[HSE06+D3(BJ)] Bi4TeSe5 [Cm]: ΔE_f = -0.40 eV/atom
[LDA] Ni2CuIn [P4/mmm]: ΔE_f = -0.11 eV/atom
[r2SCAN+SOC] Ca4RuN4 [P-1] (remark: doubtful: it includes the strain energy of another functional's geometry): ΔE_f = -0.78 eV/atom
[r2SCAN] MgZn2SSe2 [Cm]: ΔE_f = -1.09 eV/atom